| compound | space group | system | functional | remark | result |
|---|---|---|---|---|---|
| K2LaNb5O15 | P4/mbm | -3.6% biaxial strain in the (001) plane, other dimensions held | r2SCAN | - | lowest optical phonon at the zone centre (negative if imaginary) -213.8 cm⁻¹; mean electronic relative permittivity 5.399; long-wavelength refractive index (mean over directions) 2.324; birefringence (extraordinary less ordinary index) 0.076 |
| Ni7Ge | P-6m2 | ε_biax = +1.2% in the (0001) plane | r2SCAN | - | net moment 0.50 μB/atom |
| TiFeBC | P4/nmm | - | LDA+SOC | not the ground state | net moment 0.29 μB/atom |
| Al4ZrGeS10 | Amm2 | ε_biax = +1% in the (100) plane | r2SCAN | - | hole mass (harmonic mean over directions) 0.551 m_e; energy relative to the unstrained cell 1.576 meV/atom; mean in-plane stress, positive in tension 1.256 GPa |
| beta-oxygen (O) | - | +2% (0001) biaxial strain, out-of-plane dimension fixed | TM | - | computed band gap 1.82 eV |
| Ca2IrNi3P4 | P-4m2 | - | HSE06 | - | energy of formation -0.84 eV/atom |
| NiCu2 | P-3m1 | - | r2SCAN | - | lattice constant a 2.497 Å; lattice constant c 6.144 Å; density 9.300 g/cm³; mean distance to the nearest neighbour 2.490 Å |
| chromium nitride | I4/mmm | ε_biax = +1% in the (110) plane | MVS | - | computed band gap 0.00 eV |